Task: estimate the GGA-PBEsol result for Ir diffusion along the Σ5 (310)[001] symmetric tilt grain boundary in fcc Rh (remark: the same calculation in r2SCAN missed its lab check).
Answer: energy difference between substitutional Ir and the most stable state of Ir there 0.00 eV and energy difference between the Ir interstitial or interstitialcy and the most stable state of Ir there 1.21 eV